- hydroxylated α-Al2O3(0001), with 15.3 bridging OH per nm², band of the bend of OH bonded to two Al (mixed with the bend of OH bonded to two Al and Hf; the 3rd highest in wavenumber of 4 such; 5 modes per cell) at the reacting site after the step O-H* + O-HfCl3* → (O)2HfCl2* + HCl (earlier: HfCl4 binds at O-H and loses Cl as HCl), 1.4 nm² cell: DFT-PBEsol (remark: not checked against measurements; the product may have lower forms; less sure, as it couples to atoms that were held) infrared intensity (per cell, field normal to the surface) 57 km/mol
- amorphous SiO2 surface with 4.1 OH groups per nm², band of the O-H stretch of hydrogen-bonded OH bonded to Si (the lower in wavenumber of 2 such; one mode per cell) at the reacting site before the step O-H* + SiMe3(NMe2) → O-SiMe2(NMe2)* + CH4, simulation cell of 1.5 nm²: rev-vdW-DF2 (remark: not checked against measurements; one small patch, and a learned potential made the glass) infrared intensity (per cell, field normal to the surface) 0.0 km/mol
- hydroxylated m-HfO2(-111) surface (OH coverage: 2.3 nm⁻² terminal, 2.3 nm⁻² bridging), band of the O-H stretch of OH bonded to Hf (3 modes per cell) at the reacting site before the step O-H* + HfI4 → O-HfI3* + HI, simulation cell of 1.3 nm²: DFT-PBEsol (remark: not checked against measurements) infrared intensity (per cell, field normal to the surface) 32 km/mol
- Si(100)-(2×1), with one H on each dimer atom, band of the C-C stretch of CH bonded to two C and Ru (the higher in wavenumber of 2 such; 2 modes per cell) at the reacting site after the step Si-H* + RuCp2 → Si-Ru(C5H5)* + CpH, 1.2 nm² cell: DFT-PBEsol (remark: not checked against measurements; the product may have lower forms; rough, from few k-points) infrared intensity (per cell, summed over both in-plane directions) 63 km/mol
- NH2/NH-terminated β-Si3N4(0001) (6.0 NH2 nm⁻², 6.0 NH nm⁻²), band of the twist of NH2 bonded to Hf and Si (one mode per cell) at the reacting site after the step N-H* + Hf(NMe2)4 → N-Hf(NMe2)3* + HNMe2, simulation cell of 1.5 nm²: DFT-PBEsol (remark: not checked against measurements; the product may have lower forms; rough, from few k-points) infrared intensity (per cell, summed over both in-plane directions) 97 km/mol
- AlN(10-10) passivated with one NH2 group on every outermost Al and one H atom on every outermost N, band of the symmetric N-H stretch of weakly hydrogen-bonded NH2 bonded to Al and Hf (one mode per cell) at the reacting site after the step N-H* + Hf(NMe2)4 → N-Hf(NMe2)3* + HNMe2, simulation cell of 0.9 nm²: r2SCAN+rVV10 (remark: not checked against measurements; noisy force constants; the product may have lower forms) infrared intensity (per cell, field normal to the surface) 0.9 km/mol
- otherwise hydrogen-saturated 2×1 germanium (001) surface, band of the umbrella of SiH3 bonded to Ge (2 modes per cell) at the reacting site after the step Si2H6(g) → SiH3* + SiH3* (at the two atoms of one dimer (bare Ge and bare Ge)), simulation cell of 2.6 nm²: DFT-PBEsol (remark: not checked against measurements; the product may have lower forms) infrared intensity (per cell, field normal to the surface) 190 km/mol
- adsorbate-free Ru(0001), band of the in-plane vibration of H bonded to three Ru (the lower in wavenumber of 2 such; one mode per cell) at the reacting site after the step aniline → NHPh* + H* (aniline dissociates at a bond to H), simulation cell of 1.0 nm²: DFT-PBEsol (remark: not checked against measurements; the product may have lower forms) infrared intensity (per cell, field normal to the surface) 0.2 km/mol